| Formula | Theory | Remark | 0 K thermochemical threshold energy [eV] |
|---|---|---|---|
| dissociative electron ionisation of isolated GeH3(CF3) (products: GeH3, CF3⁺, 2 e⁻) | PBE0-D3(BJ)//ωB97X-D3(BJ) | not checked against measurements | 12.19 |
| dissociative electron attachment to gas-phase AlCl2(NiPr2) producing AlCl2⁻ and NiPr2 | ωB97M-V//ωB97X-D3(BJ) | not checked against measurements | 1.58 |
| dissociative electron attachment to gas-phase WHCl4 yielding WCl4⁻ + H | PBE0-D3(BJ)//ωB97X-D3(BJ) | not checked against measurements | -0.29 |
| gas-phase dissociative ionization e⁻ + AsMe3 → AsMe2⁺ + CH3 + 2 e⁻ | CCSD(T)//ωB97X-D3(BJ) | not checked against measurements | 10.60 |